| Crystal | Symmetry | Theory | net magnetic moment μ [μB per atom] |
|---|---|---|---|
| orthorhombic Co₄Mg₉La₁₁ | Cmmm, orthorhombic | DFT-r2SCAN | 0.14 |
| triclinic Co₅NiO₁₂ | P-1, triclinic | r2SCAN+U+rVV10 | 0.00 |
| MnPtAl | P63/mmc | DFT-r2SCAN | 1.33 |
| tetragonal Ru₂CoZr₃ | P4/mmm, tetragonal | DFT-r2SCAN | 0.20 |
| Cu3Mg3(AsO4)4 | P21/c | r2SCAN+U | 0.04 |
| trigonal NbZnF₆ | P312, trigonal | DFT-r2SCAN | 0.00 |
| FeRh2Pd | P4/mmm | DFT-r2SCAN | 0.00 |
| tetragonal Ir₉Ru₂Fe | P4/mmm, tetragonal | DFT-r2SCAN | 0.00 |
| tetragonal TaIrZnO₆ | P4₂nm, tetragonal | DFT-r2SCAN | 0.00 |
| monoclinic MoCdLi₂F₈ | C2/m, monoclinic | r2SCAN+U | 0.17 |
| tetragonal CuPt₄Ni₄ | I4/mmm, tetragonal | DFT-r2SCAN | 0.55 |
| TlPdInCl6 | P312 | r2SCAN+rVV10 | 0.00 |
| monoclinic PuTlI₄ | C2/m, monoclinic | r2SCAN+rVV10 | 0.00 |
| monoclinic Cu₂Na₂B₁₂O₂₁ | C2/c, monoclinic | DFT-r2SCAN | 0.00 |
| monoclinic Ag₃GeBr₂F₆ | C2/m, monoclinic | DFT-r2SCAN | 0.06 |
| monoclinic FeNiLa₂O₆ | C2/m, monoclinic | r2SCAN+U | 0.60 |